Computed values

With r²SCAN, we obtain for Sc4ZrPd5 [No. 123] a minimum scandium–palladium bond distance d_min of 2.82 Å and a minimum zirconium–palladium bond distance d_min of 2.93 Å.
Calculations on SrCoRuAs2 [No. 119] with r²SCAN yield a minimum cobalt–arsenic bond distance d_min of 2.37 Å, a minimum ruthenium–arsenic bond distance d_min of 2.37 Å and a minimum strontium–arsenic bond distance d_min of 3.30 Å.
With r²SCAN, we obtain for Na2NiSeS [No. 36] a minimum nickel–sulfur bond distance d_min of 2.23 Å, a minimum nickel–selenium bond distance d_min of 2.34 Å and a minimum sodium–sulfur bond distance d_min of 2.80 Å.
With r²SCAN, we obtain for Sr3Cu9Ga2 [Immm] a Cu–Cu nearest-neighbor distance of 2.46 Å, a minimum copper–gallium bond distance d_min of 2.47 Å and a minimum strontium–copper bond distance d_min of 2.93 Å.
With r²SCAN, we obtain for TiTaV4 [No. 216] a V–V nearest-neighbor distance of 2.51 Å, a minimum tantalum–vanadium bond distance d_min of 2.94 Å and a minimum titanium–vanadium bond distance d_min of 2.94 Å.
With r²SCAN, we obtain for Mg2Pt4In3 [No. 64] a minimum platinum–indium bond distance d_min of 2.65 Å and a minimum magnesium–platinum bond distance d_min of 2.74 Å.
Calculations on La3Ni4P4O2 [No. 139] with r²SCAN yield a minimum nickel–phosphorus bond distance d_min of 2.24 Å, a minimum lanthanum–oxygen bond distance d_min of 2.35 Å and a minimum lanthanum–phosphorus bond distance d_min of 3.17 Å.
Calculations on Rb3Tl3CrCl8 [No. 12] with r²SCAN+U+rVV10 yield a minimum chromium–chlorine bond distance d_min of 2.44 Å, a minimum thallium–chlorine bond distance d_min of 3.15 Å and a minimum rubidium–chlorine bond distance d_min of 3.19 Å.
Calculations on KFeB4O6F3 [No. 14] with r²SCAN+U yield a minimum boron–oxygen bond distance d_min of 1.37 Å, a minimum boron–fluorine bond distance d_min of 1.44 Å, a minimum iron–oxygen bond distance d_min of 2.11 Å and a minimum potassium–fluorine bond distance d_min of 2.72 Å.
Calculations on Ti2PdCu3 [No. 15] with r²SCAN yield a Cu–Cu nearest-neighbor distance of 2.40 Å, a minimum palladium–copper bond distance d_min of 2.54 Å and a Ti–Ti nearest-neighbor distance of 2.55 Å.
Calculations on Cs3TlMo2O8 [P-3m1] with r²SCAN yield a minimum molybdenum–oxygen bond distance d_min of 1.75 Å, a minimum thallium–oxygen bond distance d_min of 2.79 Å and a minimum cesium–oxygen bond distance d_min of 2.88 Å.
Calculations on V2Zn2Ga [No. 63] with r²SCAN yield a V–V nearest-neighbor distance of 2.53 Å, a Zn–Zn nearest-neighbor distance of 2.53 Å and a minimum vanadium–gallium bond distance d_min of 2.63 Å.
With r²SCAN, we obtain for Fe2TiIn [P4/mmm] a minimum iron–indium bond distance d_min of 2.72 Å and a minimum iron–titanium bond distance d_min of 2.72 Å.
Calculations on CaLa2Ga2 [No. 127] with r²SCAN yield a Ga–Ga nearest-neighbor distance of 2.66 Å, a minimum calcium–gallium bond distance d_min of 3.27 Å and a minimum lanthanum–gallium bond distance d_min of 3.28 Å.
Calculations on SrPu3V4O16 [No. 115] with r²SCAN+U yield a minimum vanadium–oxygen bond distance d_min of 1.69 Å, a minimum plutonium–oxygen bond distance d_min of 2.36 Å and a minimum strontium–oxygen bond distance d_min of 2.45 Å.
With r²SCAN+rVV10, we obtain for RbNa3Au2Sb2 [Pm] a minimum gold–antimony bond distance d_min of 2.66 Å, a minimum sodium–antimony bond distance d_min of 3.17 Å, a minimum sodium–gold bond distance d_min of 3.36 Å and a minimum rubidium–gold bond distance d_min of 3.44 Å.